Computed values

| Crystal | Case | Method | Remark | Shortest Cu-Ir distance (between the lower Cu and the upper Ir) [Å] |
|---|---|---|---|---|
| (111) interface with fcc Cu below and fcc Ir above | layer sequence from the bottom, lattice-matched with 13:12 surface cells, maximum strain of 1.7%, close-packed rows rotated 16° from the crystal below, about 50% of atoms randomly exchanged between the two boundary planes, most stable of 3 small samples | r2SCAN | the mixing is imposed, and needn't be stable | 2.42 |